DFT-r2SCAN predicts that CuPt₃Sr₄ [Pmm2, orthorhombic] has an average volume of strontium atoms by Bader partitioning of 20.4 Å3, an average volume of platinum atoms by Bader partitioning of 34.9 Å3 and an average volume of copper atoms by Bader partitioning of 27.6 Å3.
DFT-r2SCAN gives IrInSn2 [Cmcm] an average volume of iridium atoms by Bader partitioning of 23.6 Å3, an average volume of indium atoms by Bader partitioning of 20.1 Å3 and an average volume of tin atoms by Bader partitioning of 21.2 Å3.
DFT-r2SCAN predicts that InNa₂O₄Y [P2/m, monoclinic] has an average volume of sodium atoms by Bader partitioning of 8.2 Å3, an average volume of yttrium atoms by Bader partitioning of 12.1 Å3, an average volume of indium atoms by Bader partitioning of 12.3 Å3 and an average volume of oxygen atoms by Bader partitioning of 15.9 Å3.
DFT-r2SCAN gives Rh₄Sc₅Si₆ [Immm, orthorhombic] an average volume of scandium atoms by Bader partitioning of 11.0 Å3, an average volume of rhodium atoms by Bader partitioning of 20.9 Å3 and an average volume of silicon atoms by Bader partitioning of 17.7 Å3.
DFT-r2SCAN predicts that K₆O₂₃U₅V₂ [P2₁/c, monoclinic] has an average volume of potassium atoms by Bader partitioning of 20.2 Å3, an average volume of uranium atoms by Bader partitioning of 14.4 Å3, an average volume of vanadium atoms by Bader partitioning of 7.8 Å3 and an average volume of oxygen atoms by Bader partitioning of 16.9 Å3.
DFT-r2SCAN gives MgPd₂ [Pnma, orthorhombic] an average volume of magnesium atoms by Bader partitioning of 5.4 Å3 and an average volume of palladium atoms by Bader partitioning of 20.2 Å3.
r2SCAN+U gives FeLi₂O₃ [C2, monoclinic] an average volume of lithium atoms by Bader partitioning of 2.9 Å3, an average volume of iron atoms by Bader partitioning of 6.8 Å3 and an average volume of oxygen atoms by Bader partitioning of 12.9 Å3.
DFT-r2SCAN predicts that Se₄Ti₃ [P6₃/m, hexagonal] has an average volume of titanium atoms by Bader partitioning of 10.4 Å3 and an average volume of selenium atoms by Bader partitioning of 28.2 Å3.
DFT-r2SCAN predicts that GdNi₄Y₃ [Pm, monoclinic] has an average volume of gadolinium atoms by Bader partitioning of 19.5 Å3, an average volume of yttrium atoms by Bader partitioning of 16.9 Å3 and an average volume of nickel atoms by Bader partitioning of 22.7 Å3.
DFT-r2SCAN gives Ga₂InIr₃ [P4/mmm, tetragonal] an average volume of iridium atoms by Bader partitioning of 18.5 Å3, an average volume of indium atoms by Bader partitioning of 14.2 Å3 and an average volume of gallium atoms by Bader partitioning of 9.6 Å3.
DFT-r2SCAN gives SrMnPdAs2 [I-4m2] an average volume of strontium atoms by Bader partitioning of 19.1 Å3, an average volume of manganese atoms by Bader partitioning of 13.3 Å3, an average volume of palladium atoms by Bader partitioning of 20.4 Å3 and an average volume of arsenic atoms by Bader partitioning of 25.5 Å3.
DFT-r2SCAN predicts that B₃CY₂ [Pmm2, orthorhombic] has an average volume of yttrium atoms by Bader partitioning of 13.3 Å3, an average volume of boron atoms by Bader partitioning of 9.5 Å3 and an average volume of carbon atoms by Bader partitioning of 13.1 Å3.
DFT-r2SCAN predicts that AlPdSm [Pnma, orthorhombic] has an average volume of samarium atoms by Bader partitioning of 19.2 Å3, an average volume of palladium atoms by Bader partitioning of 28.8 Å3 and an average volume of aluminum atoms by Bader partitioning of 13.5 Å3.
DFT-r2SCAN predicts that As₆FeIr [C2/m, monoclinic] has an average volume of iron atoms by Bader partitioning of 11.5 Å3, an average volume of iridium atoms by Bader partitioning of 19.2 Å3 and an average volume of arsenic atoms by Bader partitioning of 19.6 Å3.
r2SCAN+U gives BaFeO₃ [Cmcm, orthorhombic] an average volume of barium atoms by Bader partitioning of 22.8 Å3, an average volume of iron atoms by Bader partitioning of 6.6 Å3 and an average volume of oxygen atoms by Bader partitioning of 12.7 Å3.
r2SCAN+rVV10 predicts that GeLa₄P₂ [Cmcm, orthorhombic] has an average volume of lanthanum atoms by Bader partitioning of 26.2 Å3, an average volume of germanium atoms by Bader partitioning of 40.1 Å3 and an average volume of phosphorus atoms by Bader partitioning of 32.3 Å3.